Within r2SCAN+rVV10, a gain peak (mostly the O-H stretch of hydrogen-bonded OH bonded to Si) in the infrared difference spectrum (after less before, reacting groups only, field normal to the surface, 20 cm-1 line width) of the step Mg-O-H* + Hf(NMe2)4 → Mg-O-Hf(NMe2)3* + HNMe2 (earlier: MgCp2 binds at O-H and loses Cp as CpH, then H2O replaces the grafted group's Cp with OH, releasing CpH) on α-cristobalite SiO$_{2}$(101) surface with 4.9 single silanol groups per nm² (1.6 nm² cell) (remark: such values missed their lab check in r2SCAN+rVV10; other bonds also changed, which the equation doesn't show; the product may have lower forms) is found to have a harmonic vibrational wavenumber ν̃ of 2782 cm-1.